Calculated properties

## Ba,Ta-codoped polar orthorhombic ZrO2 (Pca2₁) with 6.25% Ba and 12.5% Ta on the cation sites, zero external stress, single Zr26Ta4Ba2O64 SQS cell, concerted ferroelectric switching via tetragonal geometry
PBEsol results
remark: not checked against measurements
switching barrier: 29.0 meV per formula unit
energy of the reversed state relative to the start, with the dopants left in place: -13.5 meV per formula unit
spontaneous polarization (half the charge switched along c): 53.4 μC/cm²

## AlN (wurtzite), Ga content 12.5% and La content 12.5% of cation sites, zero pressure, single Al36Ga6La6N48 SQS realization, uniform (no nucleation or domain walls) switching through the layered hexagonal structure
LDA results
remark: not checked against measurements
switching barrier: 271.2 meV per formula unit
energy of the reversed state relative to the start, with the dopants left in place: 3.3 meV per formula unit
spontaneous polarization (half the charge switched along c): 126.6 μC/cm²

## Zn,W-codoped polar orthorhombic ZrO2 (Pca2₁) with 6.25% Zn and 6.25% W on the cation sites, fully relaxed at zero stress, one Zr28Zn2W2O64 special quasirandom structure, uniform switching path that exchanges the polar and spacer layers
r²SCAN+rVV10 results
remark: not checked against measurements; the band's highest image may be no saddle; another path to the same state is lower
switching barrier: 73.8 meV per formula unit

## anion-doped polar o-ZrO2 with 3.12% of the anion sites occupied by N and 1.56% of the O sites vacant as charge compensation, (001) film, 0% biaxial strain, Zr32O61N2 supercell, uniform polarization reversal via the tetragonal phase
HSE06 on r²SCAN+rVV10 geometries results
remark: not checked against measurements
switching barrier: 33.9 meV per formula unit